First-principles data

CdZn2I6(120) slab (space group #7)
functional: r²SCAN+rVV10
surface energy: 0.2 J/m²

Y2Zr2N3(001) slab (space group #12)
functional: r²SCAN
surface energy: 1.8 J/m²